With PBEsol, we obtain for a neutral V<sub>N</sub> center in orthorhombic Zr<sub>2</sub>HfN (Immm, orthorhombic) (36-site supercell) a density of states within about 0.4 eV of the Fermi energy of 0.701 states/eV per atom. With HSE06, we obtain for a neutral Ru vacancy in Nb3Ru (Pm-3n) (32-atom cell) a density of states within about 0.4 eV of the Fermi energy of 0.613 states/eV per atom. Calculations on a neutral Hf<sub>V</sub> center (site 2 of 2) in rhombohedral V<sub>3</sub>HfC<sub>4</sub> (R-3m, rhombohedral) (32-site supercell) with PBEsol yield a density of states within about 0.4 eV of the Fermi energy of 0.430 states/eV per atom. With LDA, we obtain for trigonal In<sub>3</sub>Ca<sub>9</sub>N<sub>2</sub> (P-3m1, trigonal) a density of states within about 0.4 eV of the Fermi energy of 0.758 states/eV per atom. Calculations on Zr substituting for Sc (16-fold site) in Sc3Pt7Si4 (P-1) (1 in 6) with r2SCAN+rVV10+SOC yield a density of states within about 0.4 eV of the Fermi energy of 0.470 states/eV per atom. Calculations on monoclinic Ag<sub>3</sub>CaSrBaO<sub>6</sub> (Cm, monoclinic) with PBEsol yield a density of states within about 0.4 eV of the Fermi energy of 0.169 states/eV per atom and a max. Γ phonon freq. (computed cell) of 551.3 cm⁻¹. With HSE06, we obtain for a neutral V vacancy in KV3Sb5 (P6/mmm) (27-atom cell) a density of states within about 0.4 eV of the Fermi energy of 0.393 states/eV per atom. With LDA, we obtain for CoAl11 (P-3m1) a density of states within about 0.4 eV of the Fermi energy of 0.506 states/eV per atom and a maximum site-projected spin moment of 0.000 Bohr magnetons.